First-principles data

optB88-vdW//rev-vdW-DF2 gives the reaction MoO2Cl2* → MoOCl2* + O* on Mo(110) precovered with 3.6 CH3 per nm² (1.12 nm² cell) (remark: the same calculation in rev-vdW-DF2 missed its lab check on clean surfaces' barriers) an E_TS − E_IS, with the adsorbed reactant as initial state of 0.14 eV. HSE06 on r²SCAN geometries gives an O atom (bonded to 2 In and 1 Ga; 3.04 Å from the defect) at an O vacancy holding one H (charge +1; as H on metal; the missing O was bonded to 1 In and 2 Ga; nearest metals Ga at 1.6 Å, In at 2.1 Å, Ga at 2.1 Å, In at 3.5 Å and Ga at 3.7 Å) in amorphous ternary oxide containing indium and gallium in a mole ratio of 1 to 1 (remark: such values missed their lab check; a learned potential made the glass) a ¹⁷O QCC (C_Q) of 3.00 MHz. r²SCAN+rVV10 predicts that a Ga atom (in C4H10Ga; bonded to 2 C, and to 3 Al of the surface) of reacted GaEt3 (split into C4H10Ga (on Al) and C2H5 (on Al)) on bare Al(111) (coverage 0.91 per nm²) (remark: other products may be lower) has a shortest Ga–C bond of 2.00 Å, a largest bond length d(Ga–C) of 2.01 Å, a shortest adsorbate–surface Ga–Al distance of 2.70 Å, a maximum bond length r_max(Ga–Al_surf) of 2.77 Å and a perpendicular height above the outermost heavy atom of the adsorbate-free substrate of 2.2 Å. r²SCAN on HSE06 geometries predicts that Fe replacing Ga neighboring F replacing N in wurtzite gallium nitride (space group P6_3mc) (charge +2, spin 5/2, about Cs symmetry, nucleus: Ga with 4 N at 1.93 to 1.96 Å, 3.2 Å from the atom with the most spin, mean of 2 alike, the higher in isotropic coupling's size of 2 such) has a C_Q(⁶⁹Ga) of -7.30 MHz and a net spin within the atom's Voronoi cell of 0.014 electrons. hybrid DFT (HSE06) gives vanadium replacing In in InAlP2 (space group P-4m2) (remark: less sure for a partly filled d or f shell; this method missed its lab check) a (0/−) charge transition level above the VBM of 1.62 eV and a (0/−) charge transition level below the CBM of 0.64 eV. PBEsol on HSE06 geometries predicts that Ni in an interstitial position in corundum (alumina) (charge +1, spin 1/2, about Ci symmetry, nucleus: Al with 6 O at 1.84 to 1.99 Å, 3.68 Å from the atom with the most spin, mean of 2 alike) (remark: the sign means little, as η is near 1) has a ²⁷Al nuclear quadrupole coupling constant (NQCC) of 2.08 MHz. HSE06 on r²SCAN+rVV10 geometries predicts that Ca/Hf co-substituted wurtzite Al0.75Sc0.25N with cation-site fractions of 8.33% Ca and 8.33% Hf (stress-free, one quasi-random Al28Sc12Hf4Ca4N48 cell, lowest unconstrained path found for polarization reversal in 48 formula units) (remark: not checked against measurements) has a polarisation switching barrier of 49.7 meV per formula unit. r²SCAN+rVV10 gives the reaction Li* + N2H4(g) → Li(N2H4)* at a top Li atom (originally bonded to 5 F) on LiF(100) (1.18 nm² cell) (remark: not checked against measurements) a reaction energy of ligand uptake of -0.56 eV. ωB97M-V/C-PCM//B3LYP-D4 with no outer waters and a literature proton hydration energy predicts that the acid ionization [Mg(C2H6O7P2)(H2O)4](aq) ⇌ H⁺(aq) + [Mg(C2H5O7P2)(H2O)4]⁻(aq) (ligand, in any protonation state: 1-hydroxyethane-1,1-diphosphonate) (remark: the same calculation in ωB97M-V/SMD missed its lab check) has a dissociation constant (pKa, 25 °C) of 6.5. r²SCAN on HSE06 geometries predicts that a Mg vacancy defect neighboring F replacing O in rock salt magnesium oxide (charge +2, spin 3/2, about C2v symmetry, nucleus: O with 6 Mg at 2.08 to 2.14 Å, 2.93 Å from the atom with the most spin, mean of 4 alike) (remark: HSE06, which gave the structure, may spread the hole too far) has an eQV_zz/h at the ¹⁷O nucleus of -0.74 MHz and a net spin within the atom's Voronoi cell of 0.039 electrons. HSE06 on r²SCAN geometries predicts that an O atom (bonded to 1 In, 2 Ga and 1 Zn; 3.78 Å from the defect) at an O vacancy (charge 0; the missing O was bonded to 1 In, 1 Ga and 1 Zn; nearest metals Ga at 1.7 Å, In at 1.8 Å, Zn at 1.9 Å, Ga at 3.7 Å and In at 4.0 Å) in amorphous In-Ga-Zn oxide (In:Ga:Zn = 1:2:1) (remark: such values missed their lab check; a learned potential made the glass) has a ¹⁷O QCC (C_Q) of 4.06 MHz. DFT (r2SCAN) gives Al on Ge's site next to N on O's site in α-quartz GeO2 (space group P3121) (in its lowest form at each charge) (remark: the pair may not be bound; not checked against measurements) a relaxation volume (charge state -1, electron reservoir at the VBM) of 4.8 Å³ and a trace of the relaxation volume tensor for q = -1, E_F at the CBM of -1.9 Å³. HSE06 ΔSCF on r²SCAN geometries gives an O atom (neighbours Ga at 1.84 Å (which has 4 O), Ga at 1.87 Å (4 O), In at 2.17 Å (5 O); 2.86 Å from the defect) at an O vacancy (charge +2; the missing O was bonded to 2 Ga and 1 Zn; nearest metals Zn at 2.2 Å, In at 2.5 Å, Ga at 2.7 Å, Ga at 3.0 Å and Zn at 3.2 Å) in amorphous indium gallium zinc oxide with an atomic ratio of In:Ga:Zn = 2:3:1 (remark: not checked against measurements; a learned potential made the glass; without the cell's charged background, about 0.2 eV higher per unit of positive charge) a ΔE_B(O 1s) with respect to the pristine-film O average of 1.40 eV. r²SCAN+rVV10 on r²SCAN geometries gives (111) cleavage with Ru replacing Cu atoms at the fracture plane in copper (space group Fm-3m) (9.04 Ru per nm² or 1 per 2 primitive cells of the plane, neutral cell, cut between atomic planes 2.06 Å apart) (remark: not checked against measurements) a relaxed work of separation W_sep (both surfaces combined) of 4.09 J m⁻². r²SCAN+rVV10//rev-vdW-DF2 predicts that CF2C(O)O adsorbed on O-precovered Ir(111) with 5.8 O atoms per nm² (1.03 nm² cell) (remark: the same calculation in rev-vdW-DF2 missed its lab check on clean surfaces) has a ΔE_form (ref. H2O(g), CH4(g), HF(g), H2(g)) of 4.31 eV and a weakening of adsorption relative to the clean surface (positive if weaker) of 0.30 eV. hybrid DFT (HSE06) predicts that S replacing O neighboring Lu replacing Hf in monoclinic hafnium oxide (in its lowest form at each charge) (remark: not checked against measurements) has a (3+/+) charge transition level above the VBM of 1.70 eV, a shift per unit pressure of the (+3/+1) defect level measured from the valence band edge, E_T − E_V of 8 meV/GPa and a pressure dependence of the (+3/+1) level depth below E_C, d(E_C − E_T)/dP of -7 meV/GPa. RPBE gives a single Cr adatom on Rh(110) (remark: the same calculation in r2SCAN+rVV10 missed its lab check on barriers) an activation energy for adatom hopping along the easiest direction of 0.212 eV, a ΔE_hop, second easiest direction of 1.048 eV and an energy barrier for the exchange mechanism with a surface atom of 0.510 eV. transition-state theory on PBEsol predicts that an isolated Ag adatom on Hf(0001) (remark: the same calculation in r2SCAN+rVV10 missed its lab check on barriers) has a jump rate per path along the easiest diffusion direction at 25 °C of 1.9e+10 s⁻¹ and a jump rate per path along the easiest diffusion direction at 100 °C of 4.5e+10 s⁻¹. rev-vdW-DF2 predicts that CH2 on the (0001) surface of ruthenium precovered with 5.9 CH3 species per nm² (1.02 nm² cell) has a q_Bader(ads) of -0.47 e, a work function change upon adsorption, ΔΦ of 0.04 eV and a wavenumber of the stiffest harmonic adsorbate mode of 2902 cm⁻¹. rev-vdW-DF2 gives F incorporated interstitially just under the mixed Ni–Si termination of NiSi(010) (axes b < a < c, 1.7 F atoms/nm², most stable site up to 2.15 Å deep) (remark: metastable, as a structure with a displaced host atom lies lower) a smallest of the three fluorine vibration frequencies in the rigid-lattice approximation of 172 cm⁻¹, a wavenumber ν̃ of the second highest of three localised fluorine vibrations in a static lattice of 245 cm⁻¹ and a highest of the three F normal-mode frequencies in a rigid host of 469 cm⁻¹. LC-ωPBE-D3(BJ)/SMD//B3LYP-D4 predicts that the aqueous Sn(OH)3-OSn(OH)3 + HF2⁻ reaction (Sn–O cleavage, SnO2 cluster model) (2 further explicit waters, etchant at 1 mol/L, an alternative to the lowest path found, a path on which the metal first binds the new group) (remark: this method missed its lab check; the metal has fewer neighbors than in many solids, so may react far more easily than its film; the metal may hold too few waters; ωB97M-V's barriers on metals are below measured ones; forms with a further bridge, which can be much lower, were left out) has a Gibbs energy of activation at 25 °C taken as the largest increase from the reactants or any preceding minimum of 56.0 kJ/mol. DFT (r2SCAN) predicts that an O atom (neighbours In at 2.08 Å (which has 5 O), In at 2.14 Å (5 O), In at 2.17 Å (5 O); 3.99 Å from the defect) at interstitial H (charge -1; as H on metal; nearest metals In at 1.9 Å, In at 2.0 Å, Zn at 2.7 Å, In at 2.9 Å and In at 3.5 Å) in amorphous ternary oxide containing indium and zinc in a mole ratio of 5 to 1 (remark: such values missed their lab check; a learned potential made the glass; usually not the lowest form at this charge; includes a lasting rearrangement of the glass) has a ¹⁷O QCC (C_Q) of 5.80 MHz and a η_Q of 0.48. DFT (PBEsol) gives randomly distributed Co vacancies in dicobalt silicide (space group Pnma) (6.2 per 100 lattice sites, or 9% of the Co sites, begun with parallel moments) (remark: any ferromagnetism of this host is weak, and may not be real) a DOS at E_F of 0.88 states/(eV atom). optB88-vdW on rev-vdW-DF2 geometries predicts that an ordered monolayer of the sulfonic acid C6H6O3S (R-SO3H → RSO3* + H*, R = phenyl, H* on a surface anion) on uncoated RuO2(110) substrate (remark: this kind of calculation missed its lab check; r2SCAN+rVV10's magnetism here may be an artefact; at one density or more, not every molecule is bonded to the surface; at one density or more, without spin, though the layer may be magnetic) has a SAM packing density with the lowest energy per adsorbate (2.55 vs 3.4 vs 5.1) of 2.55 molecules/nm².